Simulation summary

Crystal & Space group & Case & Theory & Remark & Result \\
\hline
TaNbWCo$_{9}$ & Amm2, No. 38 & neutral antisite W on the Co sublattice (WCo) (next to 8 Co, 2 Nb, 1 Ta and 1 W), 24-atom supercell, elemental reference states & DFT (r2SCAN) & - & energy of formation 1.35 eV \\
TaMoNiAl(110) surface & F$\bar{4}$3m, No. 216 & thickness t = 6.5 Å & DFT (r2SCAN) & - & work function 4.52 eV \\
HfV2O7 & Pa-3 & Ag substituting for V, 1 in 8 & DD-RSH-CAM & - & calculated widest DOS gap near the Fermi level E$_{F}$ 4.710 eV; calculated HOMO-LUMO gap 4.710 eV; cell spin magnetic moment 2 Bohr magnetons; maximum local spin moment 0.829 Bohr magnetons \\
2H-NbS2 & P63/mmc & Rh substituting for Nb, 1 in 8 & rVV10 & - & cell parameter a 3.355 Å; c-axis lattice parameter 12.01 Å; ⟨d⟩ from the doped site to its 6 NNs 2.475 Å; ΔV/V (per-atom volumes) -1.097 % \\
TiSiC$_{2}$ & Pmc2$_{1}$, No. 26 & - & DFT (r2SCAN) & - & calculated widest DOS gap near the Fermi level E$_{F}$ 0.790 eV; calculated HOMO-LUMO gap 0.790 eV \\
YCu$_{3}$Al$_{2}$ & Cmcm, No. 63 & Lu on the Y site (LuY), substitution level 1/4 & r²SCAN+SOC & doubtful: it includes the strain energy of another functional's geometry & energy of substitution 0.31 eV \\
Cs2KMoCl6 & Fm-3m & - & optPBE-vdW & - & V/N 32.0 Å³ per atom \\
BaNbAs & P4/nmm & neutral As vacancy, 48-atom cell, from the pure elements & r²SCAN+SOC & - & energy of formation 4.74 eV \\